| Compound | Symmetry | Case | Method | Remark | Highest phonon wavenumber at q = 0 (without LO–TO splitting) [cm-1] |
|---|---|---|---|---|---|
| Hf4Nb4InGa | No. 65 | - | PET-OMat-S (machine-learned potential) | without LO-TO splitting | 218 |
| Na2TlPO4 | No. 121 | - | HSEsol | without LO-TO splitting | 1011 |
| A15 V3Au | - | +2.4% (001) biaxial strain, out-of-plane dimension fixed | MACE-MPA-0 (machine-learned potential) | without LO-TO splitting | 177 |
| CdSbP | No. 5 | +1.5% [100] uniaxial strain | B3LYP | without LO-TO splitting | 407 |